Simulation summary

Formula & Theory & Remark & Thermodynamic threshold energy at 0 K [eV] \\
\hline
gas-phase dissociative electron attachment e⁻ + WO2(OMe)2 → WO(OMe)2⁻ + O & PBE0-D3(BJ)//ωB97X-D3(BJ) & not checked against measurements & 6.42 \\
gas-phase electron-impact dissociative ionization e + TiF3(NH2) → TiF2(NH2)⁺ + F + 2e & B2GP-PLYP-D3(BJ)//ωB97X-D3(BJ) & not checked against measurements & 13.83 \\
electron-impact polar dissociation of WI gas to I⁻ + W⁺ & r2SCAN-D4//ωB97X-D3(BJ) & not checked against measurements; includes a large, rough spin-orbit shift & 7.82 \\
gas-phase dissociative electron attachment e⁻ + RhCp2 → RhCp⁻ + Cp & PBE0-D3(BJ)//ωB97X-D3(BJ) & not checked against measurements & 3.09 \\
gas-phase dissociative ionization e⁻ + HfCl3(NMe2) → HfCl2(NMe2)⁺ + Cl + 2 e⁻ & CCSD(T)//ωB97X-D3(BJ) & not checked against measurements & 12.08 \\
gas-phase dissociative electron attachment e⁻ + GeCp(OH) → Ge(OH) + Cp⁻ & r2SCAN-D4//ωB97X-D3(BJ) & not checked against measurements & 1.06 \\
the gas-phase dissociative electron attachment e⁻ + LaCl3(OH2) → LaCl2(OH2)⁻ + Cl & CCSD(T)//ωB97X-D3(BJ) & not checked against measurements & 4.32 \\
the gas-phase ion-pair formation e⁻ + TaOF2 → TaOF⁺ + F⁻ + e⁻ & CCSD(T)//ωB97X-D3(BJ) & not checked against measurements & 11.47 \\